Computed values

GdCuSTe (space group R-3m, rhombohedral) (uniaxial strain ε = -1% along [0001]) was studied in PBEsol, where its harmonic mean of the directional hole effective masses equals 0.595 m_0, its largest local magnetic moment (spin contribution) equals 6.749 μ_B, its strain energy E_s equals 0.543 meV/atom and its tension-positive uniaxial stress equals -0.681 GPa.

Within OFR2, intermetallic TiCo₄Pt (space group F-43m, cubic) (under biaxial strain of -1.5% in the (111) plane) (remark: doubtful) is found to have a D(E) averaged from about 0.2 eV below to about 0.2 eV above E_F of 1.299 states/eV per atom, a spin polarization ratio near the Fermi energy of -70.72 % and a largest local magnetic moment (spin contribution) of 1.522 μ_B.

Sn₃HfS₃Se₅ (space group P3m1, trigonal) (under biaxial strain of +1% in the (0001) plane) was studied in r²SCAN+rVV10, where its photon energy at which the absorption coefficient reaches 10 μm⁻¹ equals 2.050 eV, its reflectance at 589 nm equals 32.90 %, its real refractive index (589 nm) equals 3.607, its absorption index k at 589 nm equals 0.526, its real refractive index (193 nm) equals 2.097 and its absorption index k at 193 nm equals 2.477.

Ca₃In₃Si₂TaO₁₄ (space group P321, trigonal) (in the Ca₃Ga₃Si₂TaO₁₄ lattice) was studied in HSE06 (remark: doubtful), where its harmonic mean of the directional hole effective masses equals 1.318 m_0.

MgSnP₂O₈ (space group C2/m, monoclinic) was studied in WC, where its computed electronic band gap equals 2.87 eV.

Within HSE06+D3(BJ), Mg₂Al₂Te₅ (magnesium aluminum telluride) (space group P-3m1, trigonal) is found to have a computed electronic band gap of 1.48 eV.

IrRu3 (space group Pm-3m) was studied in r²SCAN, where its volume per atom equals 13.8 Å^3/atom.

Within PBEsol, intermetallic WCu₈ (space group I4/mmm, tetragonal) (in the WNi₈ lattice) is found to have an elastic constant C33 of 321.1 GPa, an elastic constant C44 of 139.2 GPa, a Poisson's ratio (Voigt–Reuss–Hill average) of 0.382, a speed of sound (longitudinal, polycrystalline) of 5.664 km s⁻¹, a S-wave velocity of the polycrystalline material of 2.473 km s⁻¹ and a Debye temperature derived from elastic moduli of 375.5 K.

AgTlO₂ (silver thallium oxide) (space group R-3m, rhombohedral) was studied in BLYP, where its bulk modulus B_0 equals 73 GPa.

Y₂S₃ (yttrium sulfide) (space group Fddd, orthorhombic) (under biaxial strain of -2% in the (001) plane) was studied in r²SCAN, where its harmonic mean of the directional hole effective masses equals 0.725 m_0, its strain energy E_s equals 7.303 meV/atom and its direction-averaged in-plane stress σ_ip (positive for tension) equals -2.241 GPa.

intermetallic MgAu₂Ga (space group P6₃/mmc, hexagonal) was studied in HSE06, where its D(E) averaged from about 0.2 eV below to about 0.2 eV above E_F equals 0.184 states/eV per atom.

CaLu2O4 (space group Fd-3m) was studied in AM05, where its computed minimum direct band gap equals 3.766 eV.